Q: What does MACE-MPA-0 (machine-learned potential) give for C14 Laves phase Re2U (under uniaxial strain of +3% in the [0001] direction, other dimensions fixed)?
A: The strain energy E_s is 16.72 meV per atom and the σ_uniaxial (tensile > 0) is 9.204 GPa.

Task: estimate the r²SCAN result for rhombohedral InN7Sc4Y2 (R-3m, No. 166) (at 4.5 GPa).
Answer: atomic volume 12.3 Å^3/atom

Task: estimate the PET-OMat-S (machine-learned potential) result for tetragonal InPt4Sc5 (P4/mmm, No. 123).
Answer: isotropic shear modulus μ (Hill approximation) 41.28 GPa, Hill-averaged Young's modulus 110.1 GPa, C11 160.8 GPa, C12 88.84 GPa, C13 90.47 GPa and C33 133.9 GPa

Task: estimate the GGA-PBEsol result for cubic CIn2La6 (Fm-3m, No. 225).
Answer: computed E_gap 0.00 eV

Task: estimate the r²SCAN result for rhombohedral Fe3Sn2 (R-3m, No. 166) (+3% biaxial strain in (0001), no Poisson relaxation).
Answer: DOS within ~0.2 eV of E_F 0.516 states/eV per atom, spin polarization around the Fermi energy -26.98 % and maximum site-projected spin moment 2.545 μB
Measurements on unstrained Fe3Sn2 (rhombohedral, R-3m) find an ordered moment of 2.02 μB (for Fe, 4.2 K).

Task: estimate the GGA-PBEsol result for tetragonal F6K2LaNa (I4/m, No. 87).
Answer: electron effective mass m* 0.56 m_e

Task: estimate the SevenNet-0 (machine-learned potential) result for rhombohedral Al3CuIr3 (R3m, No. 160).
Answer: atomic volume 14.6 Å^3/atom

Q: What does PBEsol+D3 give for monoclinic H8NC3Cl (P21/c, No. 14) (under uniaxial strain of +2.4% in the [010] direction)?
A: The harmonic mean of the directional hole effective masses is 3.585 m_e.

Task: estimate the r²SCAN result for rhombohedral ordered In0.2Al0.8P0.2As0.8 (R3m, No. 160).
Answer: computed direct band gap 1.615 eV

Q: What does SG4 give for monoclinic AsBiS3Se2Sn2 (Cm, No. 8) (remark: doubtful)?
A: The extinction coefficient at 589 nm is 3.427.

Task: estimate the HSE06 result for tetragonal CoMoRu3Ti3 (P4mm, No. 99) ((100) in-plane biaxial strain of +1%).
Answer: DOS within ~0.2 eV of E_F 0.282 states/eV per atom, spin polarization around the Fermi energy 8.85 % and maximum site-projected spin moment 1.991 μB

Q: What does r²SCAN give for CsKInBi (R3m)?
A: The harmonic mean of the directional hole effective masses is 0.643 m_e.

Task: estimate the HSE06 result for tetragonal vanadium diarsenide (I4/mmm, No. 139).
Answer: incompressibility 142 GPa

Q: What does HSE06 give for tetragonal ordered RbO4I0.5Br0.5 (I-4m2, No. 119) (at 2.5 GPa)?
A: The volume change is -10.11 %.

Q: What does r²SCAN give for tetragonal CrNb9 (P4/mmm, No. 123) (using the TiNb9 cell parameters)?
A: The computed E_gap is 0.00 eV.

Q: What does MS2 give for orthorhombic In3La2Pt3 (Amm2, No. 38)?
A: The computed E_gap is 0.00 eV.